Simulation summary

## Al2InNP2 (space group No. 44)
PBEsol results
average electron effective mass: 0.16 m₀

## HfLu2MgO6 (space group No. 148)
mBJ results
average electron effective mass: 0.70 m₀

## InGa2B2P5 (space group R3m)
r2SCAN results
remark: doubtful
average electron effective mass: 0.25 m₀

## PRbSSe2 (space group No. 71)
r2SCAN results
remark: doubtful
average electron effective mass: 0.72 m₀

## Ba4ClSbTe2 (space group No. 139)
mBEEF results
remark: doubtful
average electron effective mass: 0.43 m₀

## SrSnPbTe3 (space group Imm2)
r2SCAN results
average electron effective mass: 0.15 m₀

## TaIrSn (space group F-43m)
WC results
average electron effective mass: 0.28 m₀

## BO2SeY (space group No. 36)
PBEsol results
average electron effective mass: 1.50 m₀

## MgZnSe2 (space group Pmn21)
SCAN+rVV10 results
average electron effective mass: 0.15 m₀

## BiSbSnTe4 (space group No. 160)
rev-vdW-DF2 results
remark: doubtful: the gap is so narrow that the bands may be inverted
average electron effective mass: 0.10 m₀

## NaRhSSe (space group No. 160)
r2SCAN results
average electron effective mass: 0.33 m₀

## InIrMgZr (space group No. 216)
PBEsol results
average electron effective mass: 1.05 m₀

## LiNbS3 (space group No. 161)
PBEsol results
average electron effective mass: 0.39 m₀

## CaCl6CsLa (space group No. 149)
HSE06 results
average electron effective mass: 2.99 m₀

## HfLiPbRh (space group No. 216)
PBEsol results
remark: doubtful
average electron effective mass: 2.38 m₀

## B3Ga2P5 (space group No. 44)
SCAN results
average electron effective mass: 0.32 m₀

## FeLaO6Sr2 (space group No. 225)
PBEsol+U results
remark: not the ground state; doubtful
average electron effective mass: 0.28 m₀

## Br2I2MnPb (space group No. 12)
rVV10 results
remark: doubtful
average electron effective mass: 1.43 m₀

## Cs2SrMgBi2 (space group P-4m2)
TASK results
average electron effective mass: 0.22 m₀

## In2SSe (space group No. 160)
rev-vdW-DF2 results
average electron effective mass: 0.10 m₀

## Li3NaTe2 (space group No. 115)
WC results
average electron effective mass: 0.28 m₀

## Cl6GeK2 (space group No. 87)
SCAN results
average electron effective mass: 0.55 m₀

## Pb3SSnTe3 (space group No. 160)
PBEsol results
remark: doubtful: the gap is so narrow that the bands may be inverted
average electron effective mass: 0.12 m₀

## CdO6Sn2Sr (space group No. 146)
WC results
average electron effective mass: 0.23 m₀

## CdHgS3SeZn2 (space group No. 6)
r2SCAN+D4 results
average electron effective mass: 0.12 m₀

## BaBr2HgO2Pb (space group No. 8)
r2SCAN results
average electron effective mass: 0.80 m₀

## Br5HfIRb2 (space group No. 107)
r2SCAN results
remark: doubtful
average electron effective mass: 1.35 m₀

## O6SiSnZn2 (space group No. 146)
r2SCAN results
average electron effective mass: 0.27 m₀

## Al2B6N5P3 (space group No. 156)
HSE06 results
remark: doubtful
average electron effective mass: 0.72 m₀

## Au2P2S3Se (space group No. 1)
r2SCAN+D3(BJ) results
remark: doubtful
average electron effective mass: 0.37 m₀

## Na2Ag2TiSe4 (space group C222)
r2SCAN+rVV10 results
average electron effective mass: 1.21 m₀

## Al2S2Se (space group I41md)
PBEsol results
average electron effective mass: 0.36 m₀